Calculated properties

formula, system, method, remark, "E_t − E_v (0/-2), 4H-SiC [eV]"
a Si vacancy near the interface of nitrided SiO2 on the polar faces of 4H-SiC, "3.2 Å into the 4H-SiC from interface 1, the Si face, (0001), of 4H-SiC against nitrided SiO2", HISS, one site in one model; the defect moves or rebonds away from this site; a broken-symmetry spin state; the same calculation in HSE06 missed its lab check, 2.39